Computed values

Within r2SCAN, Zr3HfO8 (space group C2/c) (remark: doubtful: it includes the strain energy of another functional's geometry) is found to have an energy relative to the P-4m2 order of -0.437 meV/atom.
Mg₂SSe (space group F4̄3m) was studied in PET-OMAD-S+D3(BJ) (machine-learned potential), where its energy relative to the P-4m2 order equals 2.078 meV/atom.
Within SevenNet-0 (machine-learned potential), Al2PSb (space group R3m) is found to have an energy relative to the P-4m2 order of 10.54 meV/atom.
GaBP₂ (space group P4̄m2) (Pmm2-ordered, unlike-pair fraction 33%) was studied in PBE+D3(BJ) (remark: doubtful: it includes the strain energy of another functional's geometry), where its energy relative to the P-4m2 order equals -0.001 meV/atom.
GaAlN₂ (space group Ima2) was studied in PBE+D3(BJ) (remark: doubtful: it includes the strain energy of another functional's geometry), where its energy relative to the P-4m2 order equals 3.361 meV/atom.
Within PBE, Cs₂Pb₂Cl₃Br₃ (space group P4mm) (remark: doubtful: it includes the strain energy of another functional's geometry) is found to have an energy relative to the P-4m2 order of -0.795 meV/atom.
Within TPSS, InGaSb₂ (space group F4̄3m) (remark: doubtful: it includes the strain energy of another functional's geometry) is found to have an energy relative to the P-4m2 order of 6.032 meV/atom.
Within PBE, PbSiGe₂ (space group P4̄m2) (P222-type ordering) is found to have an energy relative to the P-4m2 order of -0.009 meV/atom.
Hg4S3Te (space group P-4m2) (Pmm2 order) was studied in Stillinger-Weber (force field), where its energy relative to the P-4m2 order equals 0.000 meV/atom.
Within LDA, SnSi₃Ge₄ (space group I2₁2₁2₁) (remark: doubtful: it includes the strain energy of another functional's geometry) is found to have an energy relative to the P-4m2 order of -7.835 meV/atom.
Within PBEsol, Ga₂PAs (space group F4̄3m) is found to have an energy relative to the P-4m2 order of 1.711 meV/atom.
CuPt-ordered AlGaAs₂ was studied in LDA (remark: doubtful: it includes the strain energy of another functional's geometry), where its energy relative to the P-4m2 order equals -1.203 meV/atom.
HfZrO₄ (HZO) (space group Pban) was studied in SevenNet-l3i5 (machine-learned potential), where its energy relative to the P-4m2 order equals -2.794 meV/atom.
AlGaPAs (space group I212121) was studied in PBE (remark: doubtful: it includes the strain energy of another functional's geometry), where its energy relative to the P-4m2 order equals 0.651 meV/atom.
In₃AlP₄ (space group I2₁2₁2₁) was studied in PET-OMat-S (machine-learned potential), where its energy relative to the P-4m2 order equals -6.994 meV/atom.
Within LDA, InAlP₂ (space group Ima2) (remark: doubtful: it includes the strain energy of another functional's geometry) is found to have an energy relative to the P-4m2 order of 6.680 meV/atom.